Calculated properties

WC run on ordered Ba₂Sb₀.₂₅As₀.₇₅ in Amm2, orthorhombic (remark: doubtful: it includes the strain energy of another functional's geometry) finished: energy of mixing from Ba2As and Ba2Sb in the I4/mmm structure = 9.107 meV/atom